At the DFT-r2SCAN level, Fe$_{14}$GaGe (Cmmm, #65) shows a ρ of 8.02 g cm⁻³.